O vacancy with added N near the amorphous Al2O3/amorphous InGaZnO4 interface, 0.2 Å deep in a-InGaZnO4, measured from interface 1 by r2SCAN (remark: one site in one model; a lower structure may be missing; includes a wider rearrangement of the stack; not checked against measurements) → dissociation energy for release of a free N atom, defect charge q = +2 in both initial and final states 2.93 eV, energy required to remove the N atom to a free atom, with the Fermi level at the VBM of amorphous InGaZnO4 4.77 eV, binding energy of N relative to a free N atom (positive if bound), Fermi level at midgap of amorphous InGaZnO4 3.26 eV
an O vacancy with added N near the interface of amorphous Al2O3 on amorphous InGaZn4O7, 1.9 Å into the amorphous Al2O3 from interface 1 by HSE06 (remark: one site in one model; a lower structure may be missing; includes a wider rearrangement of the stack; not checked against measurements) → energy required to remove the N atom to a free atom, with the Fermi level at the VBM of amorphous InGaZn4O7 4.87 eV, binding energy of N relative to a free N atom (positive if bound), Fermi level at midgap of amorphous InGaZn4O7 2.40 eV
an O vacancy with added N near the interface of amorphous SiO2 on amorphous InGaZnO4, 1.2 Å into the amorphous InGaZnO4 from interface 2 by r2SCAN (remark: one site in one model; includes a wider rearrangement of the stack; not checked against measurements) → dissociation energy for release of a free N atom, defect charge q = +1 in both initial and final states 2.80 eV
an O vacancy with added N near the interface of amorphous Al2O3 on amorphous InGa3Zn2O8, 0.3 Å into the amorphous InGa3Zn2O8 from interface 1 by HISS (remark: one site in one model; includes a wider rearrangement of the stack; a lower structure may be missing; a nearby site is lower; a lower state of another sort isn't counted; not checked against measurements) → binding energy of N relative to a free N atom (positive if bound), Fermi level at midgap of amorphous InGa3Zn2O8 2.44 eV